DFT results

Cd4Sb2S (space group I4/mmm) by r²SCAN+D3(BJ)-ATM+SOC => density of electronic states g(E) within roughly 0.2 eV on either side of the Fermi level 0.323 states/eV per atom
HfNiSi₃ (space group P2/m), (100) in-plane biaxial strain of -1.6% by DFT-PBEsol => density of electronic states g(E) within roughly 0.2 eV on either side of the Fermi level 0.181 states/eV per atom, E(ε) − E(0) 8.297 meV/atom, average in-plane stress (σxx + σyy)/2 (tensile > 0) -5.817 GPa
HfZrSnS₆ (space group P3m1) by DFT (r2SCAN) => density of electronic states g(E) within roughly 0.2 eV on either side of the Fermi level 0.367 states/eV per atom
Fe₂MnPd (space group Fm-3m), pressurized to 5 GPa by PBEsol+SOC => density of electronic states g(E) within roughly 0.2 eV on either side of the Fermi level 1.505 states/eV per atom, maximum atom-resolved spin moment 2.557 μB, highest atom-resolved orbital moment mL in absolute value 0.052 μB
Ti₃STe₅ (space group P3m1), at the lattice parameters of Hf₃STe₅ by HSE06+D3(BJ) => density of electronic states g(E) within roughly 0.2 eV on either side of the Fermi level 0.211 states/eV per atom
Ni₂CoSi (space group F-43m) by DFT (r2SCAN) => density of electronic states g(E) within roughly 0.2 eV on either side of the Fermi level 1.016 states/eV per atom, avg. Fermi velocity vF 1.957 10⁵ m/s, Hill-averaged shear modulus GH 40.74 GPa, VRH Young's modulus 115.9 GPa, elastic stiffness c11 247.3 GPa, elastic stiffness c12 247.0 GPa
HfWTi2Si4 (space group Pmm2), at 12 GPa by vdW-DF3-opt2 => density of electronic states g(E) within roughly 0.2 eV on either side of the Fermi level 0.443 states/eV per atom
Tl₂CuCl₂Br₂ (space group I4/mmm), (110) in-plane biaxial strain of -1% by DFT (r2SCAN) => density of electronic states g(E) within roughly 0.2 eV on either side of the Fermi level 0.486 states/eV per atom, E(ε) − E(0) 1.165 meV/atom, average in-plane stress (σxx + σyy)/2 (tensile > 0) -0.605 GPa
CaAu₄As₂ (space group R-3m), at the lattice parameters of CaAu₄Sb₂ by DFT-PBEsol => density of electronic states g(E) within roughly 0.2 eV on either side of the Fermi level 0.243 states/eV per atom
ScMnIr4 (space group F-43m), on the lattice of ScMnNi4 by r²SCAN+rVV10 => density of electronic states g(E) within roughly 0.2 eV on either side of the Fermi level 0.735 states/eV per atom, spin polarization around the Fermi energy -2.00 %, maximum atom-resolved spin moment 3.920 μB
BaAgPb₆ (space group P4/mmm) by optB88-vdW => density of electronic states g(E) within roughly 0.2 eV on either side of the Fermi level 0.401 states/eV per atom
KOsO3 (space group Pm-3m) by r²SCAN+SOC => density of electronic states g(E) within roughly 0.2 eV on either side of the Fermi level 0.578 states/eV per atom
InCuO (space group Cmme), pressurized to 7.5 GPa by optB88-vdW => density of electronic states g(E) within roughly 0.2 eV on either side of the Fermi level 0.173 states/eV per atom
TiFe₂Al (space group P4/mmm) by DFT (r2SCAN) => density of electronic states g(E) within roughly 0.2 eV on either side of the Fermi level 0.934 states/eV per atom, avg. Fermi velocity vF 1.960 10⁵ m/s, spin polarization around the Fermi energy -75.72 %, maximum atom-resolved spin moment 0.528 μB
WCu₅ (space group Amm2) by DFT (r2SCAN) => density of electronic states g(E) within roughly 0.2 eV on either side of the Fermi level 0.507 states/eV per atom
Co₂NiAl₂ (space group R3m) by AM05 => density of electronic states g(E) within roughly 0.2 eV on either side of the Fermi level 1.048 states/eV per atom, spin polarization around the Fermi energy -60.24 %, maximum atom-resolved spin moment 1.050 μB